Zn₂Cu₅ (space group C2/m, no. 12)
functional: LDA
remark: doubtful: it includes the strain energy of another functional's geometry
formation energy: -0.05 eV per atom

AgAlSb4O12 (space group P2/m)
functional: LDA
formation energy: -1.55 eV per atom

zinc-blende AlP
functional: PBE
formation energy: -0.64 eV per atom
experiment: formation enthalpy -39.8 kcal/mol (298 K)

Ag₃CuRu₄ (space group R3̄m, no. 166)
functional: PBEsol
formation energy: 0.51 eV per atom

ordered Ta₀.₅Nb₀.₅SeTe (space group P6̄m2, no. 187)
functional: PBE+D3(BJ)
formation energy: -0.57 eV per atom

VTiSi₄ (space group P2/c, no. 13)
functional: PBEsol
remark: doubtful: it includes the strain energy of another functional's geometry
formation energy: -0.61 eV per atom

Ba2ZrTiO6 (space group Fm-3m)
functional: MACE-MPA-0+D3(BJ) (machine-learned potential)
formation energy: -3.39 eV per atom

HgGeBr₅Cl, sheet
functional: PBE+D3
remark: doubtful: it includes the strain energy of another functional's geometry
formation energy: -0.58 eV per atom

2H-MnBaO₃ (space group P6₃/mmc, no. 194)
functional: PBEsol
formation energy: -2.38 eV per atom

Sb2SeTe2 (space group R-3m)
functional: SevenNet-0+D3(BJ) (machine-learned potential)
formation energy: -0.19 eV per atom

Li₄H₈O₄I₂BrCl (space group Pm, no. 6)
functional: MACE-MPA-0 (machine-learned potential)
formation energy: -1.36 eV per atom

2H-CdI₂ (space group P3̄m1, no. 164), sheet, 1 monolayer
functional: LAK
remark: doubtful: it includes the strain energy of another functional's geometry
formation energy: -0.89 eV per atom

HfTiCN (space group P4mm, no. 99)
functional: PBEsol
formation energy: -1.48 eV per atom

TaZr₃Hf₂N₆ (space group P3m1, no. 156)
functional: PBEsol
remark: doubtful: it includes the strain energy of another functional's geometry
formation energy: -1.81 eV per atom

CaCO (space group I4mm, no. 107)
functional: PBE
remark: doubtful: it includes the strain energy of another functional's geometry
formation energy: -0.69 eV per atom

LaNdZr2O7 (space group Imma)
functional: PBEsol
formation energy: -3.58 eV per atom

ordered In₀.₈Ga₀.₂P (space group R3m, no. 160)
functional: SevenNet-0+D3(BJ) (machine-learned potential)
formation energy: -0.19 eV per atom

thortveitite-type In₂Ge₂O₇
functional: LDA
remark: doubtful: it includes the strain energy of another functional's geometry
formation energy: -1.85 eV per atom

ordered In₀.₅Ga₀.₅N (space group Pmc2₁, no. 26)
functional: PBE
remark: doubtful: it includes the strain energy of another functional's geometry
formation energy: -0.26 eV per atom

AlN (space group Fm-3m)
functional: PBEsol
formation energy: -1.42 eV per atom
experiment: AlN (hexagonal, P63mc): formation enthalpy -318.6 kJ/mol

TaLaN₂O (space group Fmmm, no. 69)
functional: MACE-MPA-0 (machine-learned potential)
formation energy: -2.04 eV per atom

ordered Ge₀.₇₅Si₀.₂₅O₂ (space group C2/m, no. 12)
functional: r2SCAN+D3(BJ)
formation energy: -2.12 eV per atom

SnGe₂O₆ (space group C2, no. 5)
functional: MACE-MPA-0 (machine-learned potential)
formation energy: -1.70 eV per atom

Co3PdGeSi3 (space group R3)
functional: PBEsol
formation energy: -0.51 eV per atom